formula  symmetry  theory  vacuum work function [eV]
BaSn3(10-11) surface  P63/mmc, No. 194  r²SCAN+rVV10  3.77